Q: What does HSE06 on r2SCAN geometries give for an O atom (bonded to 1 In and 2 Ga; 3.83 Å from the defect) at interstitial H (charge -1; as H on metal; nearest metals In at 1.8 Å, In at 2.9 Å, Zn at 3.3 Å, In at 3.4 Å and Zn at 3.5 Å) in low-density amorphous structure of InGaZnO4 at 5.24 grams per cubic centimetre (remark: such values missed their lab check; a learned potential made the glass; usually not the lowest form at this charge)?
A: The oxygen-17 quadrupolar coupling C_Q is 4.93 MHz.